First-principles data

We ran ωB97X-D3(BJ) on the first-order saddle point on the gas-phase protolysis pathway from SnCl4 + CH3CH2OH to Sn(CH3CH2O)Cl3 + HCl (on the singlet potential energy surface) and found that its Sn-Cl distance (breaking bond) is 2.86 Å, its Sn-Cl Mayer bond order (breaking bond) is 0.39, its H-O distance (breaking bond) is 1.35 Å, its H-O Mayer bond order (breaking bond) is 0.26, its Sn-O distance (forming bond) is 2.00 Å and its Sn-O Mayer bond order (forming bond) is 0.72.